Computed values

crystal, case, method, remark, result
oxygen vacancy near the GeO2/Ge(001) interface, "0.6 Å into the amorphous GeO2 from interface 1, total charge 0, reaction: among the atoms of Ge-Ge + HCl, a step that breaks Ge-Ge and O-H and forms Ge-Cl, Ge-O, Ge-H and Ge-O", RPBE, one path at one site in one model; may include a change elsewhere in the stack; not checked against measurements, energy of the initial state relative to the neutral site alone and HCl in the gas 1.49 eV; energy of the final state relative to the neutral site alone and HCl in the gas 0.11 eV
regular Si-O bond near the interface of orthorhombic Hf0.5Zr0.5O2(100) on amorphous SiO2, "0.6 Å into the amorphous SiO2 from interface 1, total charge 0, reaction: Si-O + HCl → Si-Cl + H-O", HISS, one path at one site in one model; not checked against measurements, energy of the initial state relative to the neutral site alone and HCl in the gas -0.07 eV; energy of the transition state relative to the neutral site alone and HCl in the gas 3.05 eV; energy of the final state relative to the neutral site alone and HCl in the gas 0.88 eV
a regular Si-O bond near the interface of SiO2 on Si0.75Ge0.25(001) strained to Si, "0.8 Å into the amorphous SiO2 from interface 1, total charge 0, reaction: among the atoms of Si-O + HCl, a step that breaks Cl-H and forms Si-Cl and O-H", DFT-r2SCAN, one path at one site in one model; not checked against measurements, energy of the initial state relative to the neutral site alone and HCl in the gas 0.57 eV; energy of the final state relative to the neutral site alone and HCl in the gas 1.80 eV